First-principles data

Q: What does r2SCAN (VASP, on a learned potential's structure, cutoff ev: 450, grain ang: 14, mesh ang: 32, relaxed ang: 10, semicore: True) give for a Σ13(134) boundary in molybdenum decorated with oxygen at interstitial void 1?
A: The segregation energy per defect is -2.33 eV.

Q: What does r2SCAN (our DFT code, on a learned potential's structure, coarse mesh) give for a (10-13) grain boundary in Ru with C in hole 1 and S for its roomy atom?
A: The segregation energy per defect is -1.10 eV and the boundary energy is -0.69 J/m².

Task: estimate the r2SCAN result for a Σ19(331) grain boundary in Cu, second form, with C in hole 1.
Answer: segregation energy per defect -0.72 eV, boundary energy 0.7 J/m² and excess volume 0.344 Å

Task: estimate the LDA (VASP, on a learned potential's structure, mesh ang: 32) result for a (10-11) grain boundary in Ru with C in hole 1 and C in hole 2.
Answer: segregation energy per defect -0.48 eV and boundary energy -0.55 J/m²

Q: What does r2SCAN give for a Σ13(134) grain boundary in Ir with C at interstitial site 3, F at the roomy substitutional site and O at the tight substitutional site?
A: The segregation energy per defect is -1.27 eV, the boundary energy is 0.23 J/m² and the excess volume is 1.16 Å.

Task: estimate the r2SCAN result for the Σ19(331) GB of Rh with S_i (site 1) + N_Rh (loose site).
Answer: segregation energy per defect -0.97 eV, boundary energy -0.72 J/m², excess volume 1.60 Å and specific resistance 0.689 fΩ m²

Task: estimate the r2SCAN result for a Σ11(113) GB in Co with interstitial H at site 1.
Answer: segregation energy per defect -0.1 eV, boundary energy 0.4 J/m², excess volume 0.153 Å and specific resistance 0.49 fΩ m²

Q: What does PET-MAD (a learned potential) give for a Σ3(112) boundary in rhodium decorated with interstitial P in void 1 and interstitial Cl in void 3?
A: The segregation energy per defect is -1.47 eV, the boundary energy is -1.80 J/m² and the excess volume is 1.59 Å.